crystal, symmetry, case, method, result
Hg7Se3Te4, Cm, -, DFT-r2SCAN, cell parameter a 7.854 angstrom; b lattice parameter 4.535 angstrom; lattice parameter c 26.01 angstrom
BaAgSbSe3, P21/m, "Mg substituting for Sb, 1 in 4", DFT-r2SCAN, cell parameter a 8.662 angstrom; b lattice parameter 4.247 angstrom; lattice parameter c 9.546 angstrom; mean dopant–neighbour distance over the 6 closest atoms 2.812 angstrom; relative change in volume per atom -0.697 %